Q: What does vdW-DF2 give for germanium incorporated on the silicon sublattice (Ge$_\text{Si}$) in MgSnSi$_2$O$_7$ in C2, no. 5 (1 in 6) (remark: doubtful: it includes the strain energy of another functional's geometry)?
A: The ΔE$_{sub}$ is 4.03 eV.